Computed values

crystal  space group  system  theory  remark  WF [eV]  lab value
InAlNSb  R3m  (11-20) surface, 5.9 Å film  PBE+D3(BJ)  doubtful  4.7  -
Nb2AlC MAX phase  P63/mmc  (11-20) surface, 4.7 Å film  PBEsol  -  3.4  -
CuSn4  Ccce  (110) surface, 5.7 Å film  PBEsol  -  4.2  -
GeTe  -  slab model of the (100) surface, about 12 Å thick, with lead in place of the outermost germanium  PBEsol  -  5.3  -
ZnCdO2  P4/mmm  (110) surface, 4.5 Å film  PBEsol  -  4.7  -
B20-type MnGe  -  (001) surface plane, 9.5-Å-thick slab  PBE  -  4.4  -
Ti  P6/mmm  (10-10) surface plane, 9.0-Å-thick slab  PBE  -  3.3  Ti (P63/mmc): work function 4.1 eV (polycrystal, preferred literature value)
CuAl2-type NiTa2  I4/mcm  (101) surface plane, 7.7-Å-thick slab  PBE  -  4.3  -